At the r2SCAN level, La2MgSn9 (space group P4/mmm) shows a resistivity × MFP, worst axis of 14.2 ×10⁻¹⁶ Ω m². At the r2SCAN level, Sr3CuAu (space group C2/m) shows a resistivity × MFP, worst axis of 37.4 ×10⁻¹⁶ Ω m². At the r2SCAN level, Ca2Pd3AuAl4 (space group P-4m2) shows a resistivity × MFP, worst axis of 20.9 ×10⁻¹⁶ Ω m². At the r2SCAN level, ScMgPt2Ga4 (space group Amm2) shows a resistivity × MFP, worst axis of 18.4 ×10⁻¹⁶ Ω m².